Calculated properties

InGaZnO₄ in the amorphous phase, O atom (bonded to 1 In, 1 Ga and 1 Zn; 2.93 Å from the defect) at an O vacancy (charge +2; the missing O was bonded to 1 In, 2 Ga and 1 Zn; nearest metals Ga at 2.2 Å, Ga at 2.2 Å, In at 2.3 Å, Zn at 2.7 Å and In at 3.3 Å) by r2SCAN (remark: not checked against measurements; a learned potential made the glass; without the cell's charged background, about 0.2 eV higher per unit of positive charge; with the core hole its sign may differ) -> O 1s XPS binding energy shift (initial-state approximation) referenced to the mean of all O sites in the defect-free film 0.23 eV, initial-state O 1s core-level binding energy shift relative to the same atom in the defect-free structure 0.37 eV